When InSbS3 in P3m1, trigonal (at the lattice parameters of InSbSe3) is calculated with N12-SX, the calculated minimum vertical band gap is 1.714 eV.
We ran vdW-DF3-opt1 on CH4N2S (thiourea) in P2_1/c, monoclinic and found that its calculated band-gap energy is 4.26 eV.
When Mo3MnAl2C2 in P3m1, trigonal is calculated with BEEF-vdW, the average DOS within approximately ±0.2 eV of the Fermi level is 0.464 states/eV per atom, the electron spin polarization in an energy window around EF is -32.13 % and the largest on-site spin moment is 2.097 μ_B.
We ran r2SCAN+rVV10 on C4H12F4O2S2Pb2 in P-1, triclinic (under 4.5 GPa pressure) and found that its cell volume per atom is 9.5 Å³/atom.
We ran PET-OMAD-S (machine-learned potential) on wurtzite gallium phosphide in P6_3mc, hexagonal ([1-100]–[0001] shear strain: +4.5%) and found that its E_strained − E_unstrained is 4.904 meV per atom and its shear stress σs is 1.717 GPa.
We ran mBEEF on MgAgZn2Te4 in Ama2, orthorhombic and found that its average DOS within approximately ±0.4 eV of the Fermi level is 0.395 states/eV per atom.
We ran DFT (PBEsol) on ZrMoSi2C4 in P3m1, trigonal (ordered P3m1 structure with 40% unlike-atom pairs) (remark: doubtful: the average over energy may be far from the value at the Fermi level itself, and can even change the other way) and found that its average DOS within approximately ±0.4 eV of the Fermi level is 0.393 states/eV per atom.
When CuAlSTe in Ama2, orthorhombic is calculated with HSE06 hybrid DFT, the cell volume per atom is 23.0 Å³/atom.
We ran MACE-MPA-0 (machine-learned potential) on La3Sn4Ge2 in C2/m, monoclinic (at the lattice parameters of La3Al4Ge2) and found that its VRH shear modulus G is 23.12 GPa, its isotropic Young's modulus in the Voigt–Reuss–Hill (VRH) scheme is 64.27 GPa, its ν (Hill average) is 0.390, its longitudinal wave velocity of the polycrystalline aggregate is 4.027 km s⁻¹, its speed of sound (shear waves, polycrystal) is 1.712 km s⁻¹ and its Debye characteristic temperature from elastic data is 199.1 K.
We ran DFT (PBEsol) on TlNiInF6 in P312, trigonal and found that its VRH shear modulus G is 12.95 GPa, its isotropic Young's modulus in the Voigt–Reuss–Hill (VRH) scheme is 34.78 GPa, its elastic modulus C11 is 73.71 GPa, its elastic modulus C12 is 42.68 GPa, its elastic modulus C13 is 25.73 GPa and its elastic modulus C33 is 34.61 GPa.
When Y2CoWO6 in R-3, rhombohedral (at the lattice parameters of Y2CoCrO6) is calculated with HSE06 hybrid DFT (remark: doubtful), the calculated band-gap energy is 1.00 eV.
We ran r2SCAN meta-GGA on Ag3BiSe4 in Pc, monoclinic and found that its density is 6.259 g/cm3, its average nearest-neighbour interatomic distance is 2.590 angstrom, its cell length a is 7.463 angstrom, its b is 8.736 angstrom, its length of lattice vector c is 7.380 angstrom and its interaxial angle β in the conventional cell is 110.6 degrees.
When Co21NiPt2 in Immm, orthorhombic (under 6 GPa pressure) is calculated with DFT (PBEsol), the magnetization M is 1.47 μB/atom.
When Au4Hf2Se5S in Pm is calculated with DFT (PBEsol), the cell volume per atom is 23.9 Å³/atom.
We ran HSE06 hybrid DFT on InSnCrCl6 in P3, trigonal ([1-100]–[11-20] shear strain: +3%) and found that its calculated band-gap energy is 2.73 eV.
When BeZn6Se7 in R3m, rhombohedral is calculated with DFT (PBEsol), the calculated minimum vertical band gap is 1.440 eV.
We ran MACE-MPA-0 (machine-learned potential) on HfNbCoSi2 in I-4m2, tetragonal and found that its lowest zone-centre optic mode frequency (negative when imaginary) is -88.22 cm^-1.
We ran r2SCAN meta-GGA on HfZr2Pd4As4 in Pm, monoclinic (+2.25% strain along [001], no Poisson relaxation) (remark: doubtful: the average over energy may be far from the value at the Fermi level itself, and can even change the other way) and found that its average DOS within approximately ±0.4 eV of the Fermi level is 0.210 states/eV per atom.
When Na2Ba2UO2S4 in P-1 (+2.4% uniaxial strain along [001]) is calculated with r2SCAN meta-GGA, the direction-averaged hole mass mh (harmonic mean) is 1.599 m_0.
We ran TM on Ti8Co6PdPt in P2/m, monoclinic and found that its average DOS within approximately ±0.4 eV of the Fermi level is 1.002 states/eV per atom, its electron spin polarization in an energy window around EF is 26.20 % and its largest on-site spin moment is 1.301 μ_B.
We ran DFT (PBEsol) on Eu3ScPt4 in P4/mmm and found that its speed of sound (shear waves, polycrystal) is 1.599 km s⁻¹ and its Debye characteristic temperature from elastic data is 195.3 K.
When CrMoB4 in P6/mmm, hexagonal is calculated with MS-PBEl (remark: doubtful), the cell volume per atom is 8.3 Å³/atom.
When CaMn2Sb2 in P-3m1, trigonal (at the lattice parameters of CaMn2Bi2) is calculated with PBEsol+DMFT, the largest long-lived d-shell local moment in the paramagnetic state is 3.966 μ_B and the largest instantaneous d-shell magnetic moment is 4.048 μ_B.
We ran HSE06 hybrid DFT on Ba8Cu3Ag3Zn2 in P1, triclinic and found that its average DOS within approximately ±0.4 eV of the Fermi level is 0.644 states/eV per atom.
When YMgAl4 in F-43m, cubic is calculated with mBEEF, the cell volume per atom is 19.4 Å³/atom.
We ran HSE06+BSE on CaGa2Te4 in P-42m, tetragonal and found that its median ħω of optical transitions is 4.236 eV.
When LuTaO4 (lutetium tantalate) in I4_1/amd, tetragonal is calculated with SCAN, the E_onset (α = 10 μm⁻¹) is 5.827 eV, the reflectance at 589 nm is 12.02 %, the RI at 589 nm is 2.061, the optical constant k at λ = 589 nm is 0.000, the RI at 193 nm is 3.136 and the optical constant k at λ = 193 nm is 0.913.
We ran PET-MAD-S 1.6 (machine-learned potential) on Au6GaBi in Pmm2, orthorhombic (remark: doubtful: it relaxed to a cell whose proportions differ from the given one's by over 8%) and found that its bulk modulus B0 is 94 GPa.
We ran DFT (PBEsol) on InCuGaF6 in P312, trigonal (remark: doubtful: a missing or small moment may come from starting with too little spin, or none) and found that its reflectance at 589 nm is 7.700 %, its RI at 589 nm is 1.710, its optical constant k at λ = 589 nm is 0.257, its RI at 193 nm is 1.360 and its optical constant k at λ = 193 nm is 0.394.
When dolomite (CaMgC2O6) (+1.6% strain along [11-20], no Poisson relaxation) is calculated with PET-OMAD-S (machine-learned potential), the E_strained − E_unstrained is 1.675 meV per atom and the uniaxial stress σ (positive in tension) is 3.067 GPa.
We ran rev-vdW-DF2 on Sn2TiTe2Se4 in C2/m, monoclinic (-3% (001) biaxial strain, out-of-plane dimension fixed) (remark: doubtful: it relaxed to a cell whose proportions differ from the given one's by over 8%) and found that its calculated band-gap energy is 0.00 eV.
When CoAg6 in R-3m, rhombohedral is calculated with r2SCAN meta-GGA, the ΔHf is 0.17 eV per atom.